Task: estimate the r2SCAN+rVV10 result for a surface Zn atom (bonded to 5 O; 1.2 Å below the adsorbate-free surface's top heavy atom; one of 2 alike) beside the adsorbed product of the step O-H* + O-InMe2* → (O)2InMe* + CH4 (earlier: InMe3 binds at O-H and loses Me as CH4) on hydroxyl-terminated wurtzite ZnO(0001) with bridging OH at a surface density of 5.6 nm⁻² (0.92 nm⁻² coverage) (remark: the slab has an unscreened polarization field; the product may have lower forms).
Answer: shortest bond length Zn-O 1.96 Å and longest bond length Zn-O 2.20 Å

Task: estimate the r2SCAN+rVV10 result for a surface Zn atom (bonded to 4 O; 2.5 Å below the adsorbate-free surface's top heavy atom; one of 2 alike) beside the adsorbed product of the step O-InCl2* + H2O → O-InCl(OH)* + HCl (earlier: InCl3 monomer binds at O-H and loses Cl as HCl) on am-InGaZnO$_{4}$ with a surface OH concentration of 6.9 per nm² (0.86 nm⁻² coverage) (remark: one small patch, and a learned potential made the glass; the surface is metastable, as it has a lower form; the product may have lower forms).
Answer: shortest bond length Zn-O 1.90 Å and longest bond length Zn-O 2.00 Å